Simulation summary

RPBE on r2SCAN geometries run on midpoint of the γ-line for 1/6[11-2] slip on (111) in a disordered fcc Cu0.75Pt0.25 solid solution, segregation-free (remark: not checked against measurements) finished: GSF energy = 165 mJ/m²
r²SCAN run on the midpoint of the slip by 1/6[11-2] on (111) in a random fcc Ag0.917Al0.083 alloy, without segregation (remark: not checked against measurements) finished: GSF energy = 95.3 mJ/m²
RPBE on r2SCAN geometries run on GSF structure at u = ½ of 1/3[1-100] on the (0001) plane of hcp Ru0.833Ir0.167 (random alloy), segregation-free (remark: not checked against measurements) finished: GSF energy = 867 mJ/m²
RPBE on r2SCAN geometries run on disordered bcc W0.75V0.25 alloy slipped on (110) by half the Burgers vector 1/2[1-11], segregation-free (remark: not checked against measurements) finished: GSF energy = 1655 mJ/m²
RPBE on r2SCAN geometries run on Al (aluminium) (space group Fm-3m, cubic), midpoint of the γ-line for 1/6[11-2] displacement on (111), short supercell (remark: not checked against measurements) finished: generalised stacking fault energy (GSFE) = 147 mJ/m²
PBEsol on r2SCAN geometries run on GSF structure at u = ½ of 1/3[1-100] on the (0001) plane of hcp Ru0.5Re0.5 (random alloy), segregation-free (remark: not checked against measurements) finished: GSF energy = 952 mJ/m²
RPBE on r2SCAN geometries run on disordered bcc W0.917Si0.083 alloy slipped on (110) by half the Burgers vector 1/2[1-11], segregation-free (remark: not checked against measurements) finished: GSF energy = 1402 mJ/m²
PBEsol on r2SCAN geometries run on the midpoint of the slip by 1/6[11-2] on (111) in a random fcc Cu0.25Pd0.75 alloy, without segregation (remark: not checked against measurements) finished: GSF energy = 232 mJ/m²
r²SCAN run on disordered bcc W0.25Ta0.75 alloy slipped on (110) by half the Burgers vector 1/2[1-11], segregation-free (remark: not checked against measurements) finished: GSF energy = 1021 mJ/m²
r²SCAN run on Ir (iridium) (space group Fm-3m, cubic), midpoint of the γ-line for 1/6[11-2] displacement on (111), short supercell (remark: not checked against measurements) finished: generalised stacking fault energy (GSFE) = 709 mJ/m²
RPBE on r2SCAN geometries run on Ti (titanium) (space group P6_3/mmc, hexagonal), midpoint of the γ-line for 1/3[1-100] displacement on (0001), short supercell (remark: not checked against measurements) finished: generalised stacking fault energy (GSFE) = 351 mJ/m²
r²SCAN run on midpoint of the γ-line for 1/6[11-2] slip on (111) in a disordered fcc Ag0.75Au0.25 solid solution, segregation-free (remark: not checked against measurements) finished: GSF energy = 101 mJ/m²
r²SCAN run on disordered bcc W0.917Ru0.083 alloy slipped on (110) by half the Burgers vector 1/2[1-11], segregation-free (remark: not checked against measurements) finished: GSF energy = 1592 mJ/m²
RPBE on r2SCAN geometries run on Cu (copper) (space group Fm-3m, cubic), midpoint of the γ-line for 1/6[11-2] displacement on (111), short supercell (remark: not checked against measurements) finished: generalised stacking fault energy (GSFE) = 151 mJ/m²
RPBE on r2SCAN geometries run on the midpoint of the slip by 1/6[11-2] on (111) in a random fcc Au0.917Pt0.083 alloy, without segregation (remark: not checked against measurements) finished: GSF energy = 80.5 mJ/m²
PBEsol on r2SCAN geometries run on midpoint of the γ-line for 1/6[11-2] slip on (111) in a disordered fcc Al0.917Zn0.083 solid solution, segregation-free (remark: not checked against measurements) finished: GSF energy = 161 mJ/m²